DFT results

CdZn<sub>4</sub>STe<sub>4</sub> [#82], in the MgZn<sub>4</sub>STe<sub>4</sub> lattice by HISS → calculated direct gap E<sub>g</sub>,dir 2.513 eV
CuZn2GaS4 [I-42m] by r2SCAN+D3(BJ) → calculated direct gap E<sub>g</sub>,dir 1.837 eV
Zr2SnSe6 [P-3m1] by PBE0 → calculated direct gap E<sub>g</sub>,dir 2.368 eV
Ba<sub>2</sub>BeN<sub>2</sub> [#139], -0.75% [100] uniaxial strain by DD-RSH-CAM+SOC → calculated direct gap E<sub>g</sub>,dir 2.087 eV
GaAl<sub>2</sub>P<sub>3</sub> [#156], -1.2% isotropic strain within the (0001) plane by LDA → calculated direct gap E<sub>g</sub>,dir 2.068 eV
rhombohedral BTO, +1.5% [11-20] uniaxial strain by GW (G₀W₀@HSE06) → calculated direct gap E<sub>g</sub>,dir 4.593 eV [measured: unstrained BaTiO3 (tetragonal, P4mm): smallest direct gap = 3.05 eV (single crystal, 298 K, from k^2 extrapolation, optical absorption edge)]
CdZn7S5Se3 [P3m1] by DSH → calculated direct gap E<sub>g</sub>,dir 2.318 eV
Mg<sub>5</sub>ZnO<sub>6</sub> [#123], pressure: 1.5 GPa by HSE06 → calculated direct gap E<sub>g</sub>,dir 5.616 eV
GaB<sub>4</sub>As<sub>3</sub>PSb [#1], -1.6% [100] uniaxial strain by HSE06 → calculated direct gap E<sub>g</sub>,dir 2.542 eV
MgAs<sub>2</sub> [#98] by B1WC → calculated direct gap E<sub>g</sub>,dir 1.528 eV
TaCaNO2 [P4mm, #99] by HSE06 (remark: doubtful: two programs disagree under PBEsol) → calculated direct gap E<sub>g</sub>,dir 3.544 eV [measured: TaCaNO2 (perovskite, Pnma): band gap = 2.4 eV]
MgHg<sub>2</sub>ZnTe<sub>4</sub> [#115] by MS-B86bl → calculated direct gap E<sub>g</sub>,dir 0.462 eV